Simulation summary

PBEsol predicts that ZrNiAl (P6̄2m) (constrained to the YNiAl lattice) has a density of states within about 0.2 eV of the Fermi level of 0.822 states/eV per atom.